Calculated properties

* *N(CH₃)₂ → *CH₃NCH₂ + *H on theta-CuAl₂(001) (Al-terminated): RPBE//rev-vdW-DF2 (remark: the barrier may be too low, as DFT didn't follow the whole path) activation barrier from the adsorbed reactant 0.89 eV
* methylated amorphous SiO2 (a model of SiOCH), with 2.8 Si-CH3 and 1.4 OH per nm², reaction O-H* + Ru(EtCp)(NC4H4) → O-Ru(EtCp)* + pyrrole (Ru(EtCp)(NC4H4) = (ethylcyclopentadienyl)(pyrrolyl)ruthenium) at a full inhibitor layer of (dimethylamino)trimethylsilane (bound by SiMe3(NMe2) + H* → SiC3H9* + C2H7N; 0.7 per nm²), 1.45 nm² cell: ωB97M-V//r2SCAN+rVV10 (remark: not checked against measurements; one patch of a glass that a learned potential made; the slab may have a lower form) reaction energy (from the separated reactants to the adsorbed products) 0.56 eV, reaction energy (from the separated reactants to the separated products) 1.48 eV